DFT results

1. nadorite (PbSbO2Cl): AM05 formation energy from the elements -1.3 eV atom⁻¹
2. Sn6SiO8 (F-43m): OFR2 (remark: doubtful: it includes the strain energy of another functional's geometry) formation energy from the elements -1.6 eV atom⁻¹